With LAK on r²SCAN geometries, we obtain for an H atom (of a hydroxyl; nearest O at 0.990 and 1.81 Å; its O has In at 2.10 Å (which has 5 O), Zn at 2.26 Å (5 O), In at 2.28 Å (5 O)) at an O vacancy holding two H (charge +2; as one H on metal and a hydroxyl; the missing O was bonded to 3 In and 1 Zn; nearest metals In at 2.2 Å, In at 2.4 Å, Zn at 2.5 Å, In at 3.1 Å and In at 3.2 Å) in amorphous phase of In-Ga-Zn-O with 1:3:6 cation stoichiometry (remark: such values missed their lab check, which had only other elements; a learned potential made the glass) a quadrupolar coupling C_Q(²H) of 0.221 MHz and a quadrupole asymmetry parameter η of 0.02.
With r2SCAN meta-GGA, we obtain for an H atom (neighbours In at 1.85 Å (which has 5 O), Zn at 1.87 Å (3 O); nearest O at 2.56 and 2.57 Å) at an O vacancy holding one H (charge -1; as H on metal; the missing O was bonded to 1 In and 2 Zn; nearest metals Zn at 1.6 Å, Zn at 1.8 Å, In at 1.8 Å, Zn at 2.8 Å and In at 2.9 Å) in amorphous phase of In-Ga-Zn-O with 1:1:4 cation stoichiometry (remark: such values missed their lab check, which had only other elements; a learned potential made the glass; metals trap two of the electrons, and in HSE06 such forms are almost never as stable as charge +1) a quadrupolar coupling C_Q(²H) of 0.036 MHz and a quadrupole asymmetry parameter η of 0.65.
With LAK on r²SCAN geometries, we obtain for an H atom (neighbours Ga at 1.65 Å (which has 4 O), Ga at 1.80 Å (5 O); nearest O at 2.23 and 2.36 Å) at interstitial H (charge -1; as H on metal; nearest metals Ga at 1.7 Å, Ga at 1.8 Å, Ga at 2.6 Å, Ga at 2.9 Å and Ga at 3.2 Å) in amorphous form of Ga2O3 (remark: such values missed their lab check, which had only other elements; a learned potential made the glass; usually not the lowest form at this charge) a quadrupolar coupling C_Q(²H) of 0.085 MHz and a quadrupole asymmetry parameter η of 0.03.
With HSE06 on r²SCAN geometries, we obtain for an H atom (of a hydroxyl; nearest O at 1.001 and 1.65 Å; its O has Zn at 1.94 Å (which has 4 O), In at 2.07 Å (6 O)) at interstitial H (charge +1; as a hydroxyl; nearest metals Zn at 2.4 Å, Zn at 2.5 Å, In at 2.6 Å, In at 2.9 Å and Zn at 2.9 Å) in non-crystalline In-Zn oxide of metal composition In:Zn = 1:3 (remark: such values missed their lab check, which had only other elements; a learned potential made the glass; includes a lasting rearrangement of the glass) a quadrupolar coupling C_Q(²H) of 0.189 MHz and a quadrupole asymmetry parameter η of 0.08.
Calculations on an H atom (of a hydroxyl; nearest O at 0.968 and 2.15 Å; its O has Ga at 1.90 Å (which has 3 O), Ga at 1.97 Å (5 O)) at interstitial H (charge -1; as a hydroxyl; nearest metals Ga at 2.4 Å, Ga at 2.5 Å, Zn at 2.8 Å, Ga at 2.9 Å and Ga at 3.0 Å) in non-crystalline Ga-Zn oxide of metal composition Ga:Zn = 5:1 with HSE06 on r²SCAN geometries (remark: such values missed their lab check, which had only other elements; a learned potential made the glass; metals trap two of the electrons; includes a lasting rearrangement of the glass) yield a quadrupolar coupling C_Q(²H) of 0.289 MHz and a quadrupole asymmetry parameter η of 0.05.
With LAK on r²SCAN geometries, we obtain for an H atom (neighbours Ga at 1.69 Å (which has 4 O), Ga at 1.80 Å (5 O); nearest O at 2.36 and 2.46 Å) at an O vacancy with one H 4.2 Å away (charge -1; as H on metal; the missing O was bonded to 2 In and 2 Ga; the metals nearest to the vacant site are In at 1.6 Å, Zn at 1.8 Å, Ga at 1.9 Å, Ga at 3.1 Å and Ga at 3.6 Å) in amorphous phase of In-Ga-Zn-O with 2:3:1 cation stoichiometry (remark: such values missed their lab check, which had only other elements; a learned potential made the glass; it may ionize in a larger cell; metals trap two of the electrons, and in HSE06 such forms are almost never as stable as charge +1) a quadrupolar coupling C_Q(²H) of 0.086 MHz and a quadrupole asymmetry parameter η of 0.11.
With HSE06 on r²SCAN geometries, we obtain for an H atom (of a hydroxyl; nearest O at 0.995 and 1.79 Å; its O has Zn at 2.07 Å (which has 4 O), In at 2.15 Å (5 O), In at 2.35 Å (6 O)) at an O vacancy holding two H (charge +2; as one H on metal and a hydroxyl; the missing O was bonded to 2 In and 2 Zn; nearest metals Zn at 1.8 Å, In at 2.4 Å, In at 2.4 Å, Zn at 2.8 Å and Zn at 3.6 Å) in non-crystalline In-Zn oxide of metal composition In:Zn = 1:5 (remark: such values missed their lab check, which had only other elements; a learned potential made the glass) a quadrupolar coupling C_Q(²H) of 0.206 MHz and a quadrupole asymmetry parameter η of 0.06.
Calculations on an H atom (neighbours Ga at 1.59 Å (which has 3 O), Zn at 1.92 Å (4 O); nearest O at 2.54 and 2.72 Å) at an O vacancy holding one H (charge +1; as H on metal; the missing O was bonded to 2 Ga and 1 Zn; nearest metals Ga at 1.7 Å, Zn at 2.0 Å, Ga at 2.5 Å, Zn at 2.9 Å and Ga at 3.1 Å) in non-crystalline Ga-Zn oxide of metal composition Ga:Zn = 2:1 with LAK on r²SCAN geometries (remark: such values missed their lab check, which had only other elements; a learned potential made the glass; includes a lasting rearrangement of the glass) yield a quadrupolar coupling C_Q(²H) of 0.076 MHz and a quadrupole asymmetry parameter η of 0.25.
Calculations on an H atom (of a hydroxyl; nearest O at 0.966 and 2.35 Å; its O has Zn at 2.01 Å (which has 4 O), In at 2.16 Å (5 O)) at interstitial H (charge -1; as a hydroxyl; nearest metals Zn at 2.7 Å, In at 2.7 Å, In at 3.1 Å, Zn at 3.2 Å and Ga at 3.3 Å) in amorphous In-Ga-Zn oxide (In:Ga:Zn = 1:4:1) with r2SCAN meta-GGA (remark: such values missed their lab check, which had only other elements; a learned potential made the glass; metals trap two of the electrons, and in HSE06 such forms are almost never as stable as charge +1) yield a quadrupolar coupling C_Q(²H) of 0.302 MHz and a quadrupole asymmetry parameter η of 0.04.
With LAK on r²SCAN geometries, we obtain for an H atom (of a hydroxyl; nearest O at 0.974 and 1.81 Å; its O has Zn at 1.96 Å (which has 4 O), Zn at 2.01 Å (4 O), Zn at 2.09 Å (4 O)) at an O vacancy holding two H (charge +2; as one H on metal and a hydroxyl; the missing O was bonded to 2 Ga and 1 Zn; nearest metals Ga at 1.8 Å, Zn at 2.2 Å, Ga at 2.9 Å, Zn at 3.1 Å and Ga at 3.2 Å) in non-crystalline Ga-Zn oxide of metal composition Ga:Zn = 1:1 (remark: such values missed their lab check, which had only other elements; a learned potential made the glass) a quadrupolar coupling C_Q(²H) of 0.262 MHz and a quadrupole asymmetry parameter η of 0.05.
Calculations on an H atom (neighbours Zn at 1.70 Å (which has 3 O), Zn at 1.80 Å (3 O); nearest O at 2.71 and 2.83 Å) at an O vacancy holding one H (charge -1; as H on metal; the missing O was bonded to 2 In and 2 Zn; nearest metals Zn at 1.8 Å, Zn at 1.9 Å, In at 2.4 Å, In at 3.1 Å and Zn at 3.5 Å) in amorphous phase of In-Ga-Zn-O with 2:1:3 cation stoichiometry with HSE06 on r²SCAN geometries (remark: such values missed their lab check, which had only other elements; a learned potential made the glass; the structure isn't a minimum in HSE06; it may ionize in a larger cell; metals trap two of the electrons, and in HSE06 such forms are almost never as stable as charge +1) yield a quadrupolar coupling C_Q(²H) of 0.048 MHz and a quadrupole asymmetry parameter η of 0.27.
Calculations on an H atom (of a hydroxyl; nearest O at 0.972 and 2.20 Å; its O has Ga at 1.94 Å (which has 5 O), In at 2.29 Å (6 O), In at 2.62 Å (6 O)) at interstitial H (charge +1; as a hydroxyl; nearest metals Ga at 2.5 Å, In at 2.7 Å, Ga at 2.9 Å, In at 3.1 Å and Zn at 3.1 Å) in amorphous InGaZnO4 (cooled at 3 K/ps) with r2SCAN meta-GGA (remark: such values missed their lab check, which had only other elements; a learned potential made the glass) yield a quadrupolar coupling C_Q(²H) of 0.282 MHz and a quadrupole asymmetry parameter η of 0.07.
Calculations on an H atom (neighbours In at 1.87 Å (which has 4 O), Zn at 1.91 Å (4 O); nearest O at 2.62 and 2.74 Å) at an O vacancy holding two H (charge +2; as one H on metal and a hydroxyl; the missing O was bonded to 2 In and 2 Zn; nearest metals In at 2.1 Å, Zn at 2.1 Å, Zn at 2.4 Å, In at 2.8 Å and Zn at 3.0 Å) in non-crystalline In-Zn oxide of metal composition In:Zn = 1:2 with LAK on r²SCAN geometries (remark: such values missed their lab check, which had only other elements; a learned potential made the glass) yield a quadrupolar coupling C_Q(²H) of 0.050 MHz and a quadrupole asymmetry parameter η of 0.11.
With r2SCAN meta-GGA, we obtain for an H atom (of a hydroxyl; nearest O at 0.993 and 1.82 Å; its O has In at 2.17 Å (which has 5 O), In at 2.37 Å (6 O), In at 2.55 Å (6 O)) at interstitial H (charge +1; as a hydroxyl; nearest metals In at 2.4 Å, Zn at 2.6 Å, In at 2.6 Å, In at 2.9 Å and Ga at 3.0 Å) in amorphous phase of In-Ga-Zn-O with 3:1:1 cation stoichiometry (remark: such values missed their lab check, which had only other elements; a learned potential made the glass) a quadrupolar coupling C_Q(²H) of 0.213 MHz and a quadrupole asymmetry parameter η of 0.12.
Calculations on an H atom (neighbours Zn at 1.64 Å (which has 3 O), In at 2.10 Å (4 O), In at 2.28 Å (5 O); nearest O at 2.71 and 2.74 Å) at an O vacancy holding two H (charge 0; as two H on metals; the missing O was bonded to 3 In and 1 Zn; nearest metals In at 2.0 Å, Zn at 2.1 Å, In at 2.2 Å, In at 2.3 Å and Zn at 3.6 Å) in amorphous In-Ga-Zn oxide (In:Ga:Zn = 2:1:2) with HSE06 on r²SCAN geometries (remark: such values missed their lab check, which had only other elements; a learned potential made the glass) yield a quadrupolar coupling C_Q(²H) of 0.060 MHz and a quadrupole asymmetry parameter η of 0.33.
Calculations on an H atom (of a hydroxyl; nearest O at 0.993 and 1.74 Å; its O has In at 2.23 Å (which has 5 O), In at 2.25 Å (5 O), In at 2.29 Å (6 O)) at interstitial H (charge +1; as a hydroxyl; nearest metals Zn at 2.3 Å, In at 2.6 Å, In at 2.7 Å, In at 2.8 Å and In at 3.0 Å) in non-crystalline In-Zn oxide of metal composition In:Zn = 2:1 with LAK on r²SCAN geometries (remark: such values missed their lab check, which had only other elements; a learned potential made the glass) yield a quadrupolar coupling C_Q(²H) of 0.208 MHz and a quadrupole asymmetry parameter η of 0.06.